Calculated properties

| crystal | symmetry | case | functional | lattice constant c [angstrom] | crystal density [g cm⁻³] | mean distance to the closest neighbouring atom [angstrom] | d_min(Na–first shell) [angstrom] | largest Na–ligand distance in the first coordination shell [angstrom] | out-of-plane strain normal to (11-20) [%] |
|---|---|---|---|---|---|---|---|---|---|
| rhombohedral H6MnNa3 | R-3, #148 | ε_biax = -3.6% in the (11-20) plane | HSE06 | 12.41 | 2.115 | 1.821 | 2.114 | 3.072 | 2.141 |